DFT results

We ran rVV10 on orthorhombic TiBi4 [Ibam, No. 72] and found that its cell volume per atom is 30.0 Å3/atom.
When tetragonal TaP [I41md, No. 109] (-1% uniaxial strain along [001]) is calculated with r2SCAN+rVV10, the cell volume per atom is 15.6 Å3/atom.